DFT results

We ran r2SCAN-D4//ωB97X-D3(BJ) on the reaction Nb(OH)2(g) + e⁻ → Nb(OH)⁺(g) + OH(g) + 2e⁻ (remark: not checked against measurements) and found that its thermochemical threshold energy at 0 K is 12.03 eV.
When the Br⁻ + CoOBr⁺ (rearranged) ion-pair channel of gas-phase CoOBr2 under electron impact is calculated with ωB97M-V//ωB97X-D3(BJ) (remark: not checked against measurements; unsure, as CCSD(T) disagrees), the thermochemical threshold energy at 0 K is 7.75 eV.
When the gas-phase ion-pair formation e⁻ + MoCl4(OEt) → MoCl3(OEt)⁺ + Cl⁻ + e⁻ is calculated with B2GP-PLYP-D3(BJ)//ωB97X-D3(BJ) (remark: not checked against measurements), the thermochemical threshold energy at 0 K is 6.77 eV.
When the gas-phase dissociative electron attachment e⁻ + AsPhCl2 → AsCl2 + Ph⁻ is calculated with B2GP-PLYP-D3(BJ)//ωB97X-D3(BJ) (remark: not checked against measurements), the thermochemical threshold energy at 0 K is 2.11 eV.
When the gas-phase dissociative ionization e⁻ + CuCp(N2) → CuCp⁺ + N2 + 2 e⁻ is calculated with r2SCAN-D4//ωB97X-D3(BJ) (remark: not checked against measurements), the thermochemical threshold energy at 0 K is 8.95 eV.
When gas-phase negative ion formation via e⁻ + Hf(O)H → HfH + O⁻ is calculated with B2GP-PLYP-D3(BJ)//ωB97X-D3(BJ) (remark: not checked against measurements), the thermochemical threshold energy at 0 K is 6.58 eV.
We ran r2SCAN-D4//ωB97X-D3(BJ) on the gas-phase dissociative electron attachment e⁻ + MoCp2(NH2) → MoCp2 + NH2⁻ (remark: not checked against measurements) and found that its thermochemical threshold energy at 0 K is 1.77 eV.
When the gas-phase dissociative electron attachment e⁻ + RhCp(CO)(PMe3) → RhCp(CO)⁻ + PMe3 is calculated with r2SCAN-D4//ωB97X-D3(BJ) (remark: not checked against measurements), the thermochemical threshold energy at 0 K is 1.08 eV.